NpCaKBr₆ in P-31c, No. 163 / r2SCAN+U / distance between the nearest calcium and bromine atoms 2.90 angstrom / distance between the nearest neptunium and bromine atoms 2.92 angstrom / distance between the nearest potassium and bromine atoms 3.31 angstrom
Ga₃AuY₃Ge₂ in P-62m, No. 189 / r²SCAN / interband ε2 at 3 eV 17 / interband ε2 at 5 eV 6.8
ordered Sr₀.₅Ca₀.₅SnO₃ in Pmc2₁, No. 26 / r²SCAN / formation energy per atom -2.48 eV atom⁻¹
CuPtPdNi in P4mm, No. 99 / r²SCAN / distance between the nearest nickel and platinum atoms 2.59 angstrom / distance between the nearest nickel and palladium atoms 2.60 angstrom / distance between the nearest palladium and copper atoms 2.63 angstrom
CoAsTe in P2₁/c, No. 14 / r²SCAN / second-order elastic constant C46 -20.8 GPa
Sc2Pd9Te in P4/mmm / r²SCAN / Fermi-level density of states 0.54 per eV per atom
Ti₂MnBa₃O₈ in P-3m1, No. 164 / r2SCAN+U / Pugh ratio (K/G) 2.09 / speed of sound (longitudinal) 5.25 km s⁻¹ / speed of sound (transverse waves) 2.83 km s⁻¹ / mean acoustic wave velocity 3.16 km s⁻¹ / ΘD 375 K / κ_min 0.96 W/m·K
PdCo₃Sc₂ in P6₃/mmc, No. 194 / r²SCAN / L* (CIELAB colour) 81 / CIELAB a* 2 / b* value 3 / C* 4
Ca₄NF₅ in Immm, No. 71 / r²SCAN / second-order elastic constant C11 155 GPa / second-order elastic constant C12 36.2 GPa / second-order elastic constant C13 47.0 GPa / second-order elastic constant C22 127 GPa / second-order elastic constant C23 33.3 GPa / second-order elastic constant C33 142 GPa
Sn₃Ti₅As in P6₃/mcm, No. 193 / r²SCAN / R at λ = 450 nm 44 % / R at λ = 550 nm 44 % / R at λ = 633 nm 49 % / R at λ = 650 nm 50 %
SnAu₃Pd₄ in I4/mmm, No. 139 / r²SCAN / formation energy per atom -0.28 eV atom⁻¹
Li₂PO₂N in Cmc2₁, No. 36 / r²SCAN / first-order pressure coefficient of the electronic gap 83.8 meV/GPa / theoretical band gap volume deformation potential -7.91 eV / theoretical hydrostatic deformation potential of the lowest direct gap (dE/d ln V) -7.95 eV / hydrostatic bulk modulus 94.3 GPa
CrRaN₃ in P2₁/m, No. 11 / r²SCAN / electric field gradient Vzz at Ra 11.5 ×10²¹ V/m² / EFG asymmetry (Ra) 0.84 / electric field gradient Vzz at Cr 1.30 ×10²¹ V/m² / EFG asymmetry (Cr) 0.10 / magnitude of the Cr quadrupole coupling constant 4.70 MHz / highest Cr NQR frequency 2.35 MHz
BaNa₂Cs₂F₇ in C2/m, No. 12 / r²SCAN / magnitude of the Na quadrupole coupling constant 1.74 MHz / highest Na NQR frequency 0.942 MHz / electric field gradient Vzz at Ba 9.21 ×10²¹ V/m² / EFG asymmetry (Ba) 0.27 / magnitude of the Ba quadrupole coupling constant 52.5 MHz / highest Ba NQR frequency 26.6 MHz
ordered Ba₁.₅Ca₀.₅Pt in C2/m, No. 12 / r2SCAN+rVV10 / bare plasma frequency ωpl 2.01 eV / root mean square (RMS) electron velocity on the Fermi surface 3.87 ×10⁵ m/s / ρ0 × λ 49.6 ×10⁻¹⁶ Ω m² / lowest plasma frequency ωp 1.79 eV / ħω_p (max) 2.14 eV / product of bulk resistivity and mean free path (ρ0λ) along the optimal axis 44.3 ×10⁻¹⁶ Ω m²
SnPaI₆ in C2/m, No. 12 / r2SCAN+rVV10 / 6d-projected electron count per Pa site in the occupied bands 2.4 / 5f-projected electron count per Pa site in the occupied bands 1.8 / occupied Pa 5f band center relative to the valence band maximum -0.86 eV / 5s-projected electron count per Sn site in the occupied bands 1.9 / occupied Sn 5s band center relative to the valence band maximum -6.17 eV / 5p-projected electron count per Sn site in the occupied bands 1.6
TiMn₂Se₄ in Cm, No. 8 / r²SCAN / B0 52 GPa
Sc₄C₂PS in P-6m2, No. 187 / r²SCAN / formation energy per atom -1.25 eV atom⁻¹
AlZn₂Rh₄Hf in P4/mmm, No. 123 / r²SCAN / electric field gradient Vzz at Hf 0.95 ×10²¹ V/m² / EFG asymmetry (Hf) 0.00 / magnitude of the Hf quadrupole coupling constant 77.3 MHz / highest Hf NQR frequency 16.6 MHz / electric field gradient Vzz at Rh -2.31 ×10²¹ V/m² / EFG asymmetry (Rh) 0.21
CuCo₂P₂O₈ in P-1, No. 2 / HSE06 / theoretical minimum direct band gap 3.47 eV
CdCs₂Br₂Cl₂ in I4/mmm, No. 139 / r2SCAN+rVV10 shifted to the HSE06 gap / long-wavelength refractive index 1.75 / electronic contribution to the dielectric constant 3.06 / refractive index at a wavelength of 589 nm 1.78 / optical birefringence (λ → ∞) 0.032 / birefringence at 589 nm 0.037 / constringence 32
CaLa2SiN in P4/mmm / r²SCAN / formation energy per atom -0.95 eV atom⁻¹
AlIrFeHf in F-43m, No. 216 / r2SCAN + spin-orbit coupling / energy separation between the VBM and the split-off band 0.19 eV / energy separation of the spin-split valence bands 15 meV / conduction-band spin splitting 0.00 meV / conduction-band spin-splitting constant α 0.24 eV Å
Au₇Pt₃ in C2/m, No. 12 / r²SCAN / bare conduction-electron plasma energy Ep 5.95 eV / minimum unscreened plasma energy over polarizations 5.70 eV / lowest plasmon energy ħω_pl 23.88 eV / quasi-static Q_LSPR (−ε1/ε2) at 633 nm 0.51 / opaque-surface solar absorptance α_sol 33 % / luminous transmittance of a 10 nm thick film 27 %